DFT results

formula; space group; case; functional; remark; equilibrium activation energy of diffusion by Ru vacancies, from its most stable site (Ru-rich) [eV]; equilibrium activation energy of diffusion by Al vacancies, from its most stable site (Ru-rich) [eV]; equilibrium activation energy of diffusion by Ru vacancies, from its most stable site (Al-rich) [eV]; equilibrium activation energy of diffusion by Al vacancies, from its most stable site (Al-rich) [eV]
RuAl; Pm-3m; dissolved Cr, rich limits set by the pure elements or spontaneous vacancies, ignoring other compounds; r2SCAN meta-GGA; "this method missed its lab check; this route is in doubt"; 4.59; 6.00; 2.46; 9.56